DFT results

Compound	Symmetry	Method	Result
PrCuPb	P6₃/mmc	r2SCAN meta-GGA	shear modulus 42.3 GPa; Young's modulus 106 GPa; Poisson ratio 0.25; density 9.15 g/cm³; hydrostatic bulk modulus 66.1 GPa; universal anisotropy index 0.38
vanadium(IV) sulfate (V(SO₄)₂)	C2/m	r²SCAN+U+rVV10 shifted to the HSE06 gap	onset of direct absorption at 1 per μm 3.22 eV; calculated onset above band gap 0.18 eV; onset of direct absorption at 10 per μm 3.55 eV; direct absorption at 589 nm 0.00 per μm; efficiency of an ideal solar cell 0.5 μm thick by direct absorption 3.0 %